* Hf2Nb3C5 (space group C2/m, #12), Ti_Nb (site 1 of 2), sublattice concentration 1/9: PBEsol substitution energy -0.46 eV
* V2W (space group P-3m1), (10-10) surface, 3.7 Å film: PBEsol+DMFT computed band gap 0.00 eV
* BeCd4Te5 (space group Imm2, #44): r2SCAN energy of formation -0.52 eV/atom
* Ba2Pt3ZnSi4 (space group P-4m2, #115), neutral Si_i, vs. pure elements, 30 atoms/cell: GAM (remark: doubtful: it includes the strain energy of another functional's geometry) defect formation energy 1.42 eV
* In5Ga2P2As5 (space group Cm, #8), Ge_P (next to 1 Ga and 3 In), sublattice concentration 1/6: PBEsol substitution energy 1.37 eV
* A15 Mo3Ir, Fe_Ir, sublattice concentration 1/8: SevenNet-0 (machine-learned potential) substitution energy 1.18 eV
* Sc3Ir2Co (space group Cmmm): r2SCAN energy of formation -0.89 eV/atom
* V2Sn3Se10 (space group C2/m, #12), two-dimensional crystal, 2-layer slab: rVV10 cleavage energy 0.39 J/m2
* Cs3RbOBr2 (space group Immm, #71): PBEsol volume 39.9 Å³/atom
* MnFe3PtNi3(1 0 0) slab (space group Imm2, #44), 8.9 Å slab: PBEsol work function 4.70 eV
* Sc3CP(1 1 0) slab (space group Cmcm, #63), 6.6 Å slab: HSE03 (remark: doubtful: it includes the strain energy of another functional's geometry) surface energy 1.68 J/m2
* YInO3 (space group P6_3cm, #185), C_O (site 3 of 4), sublattice concentration 1/18: HSE06 substitution energy 8.67 eV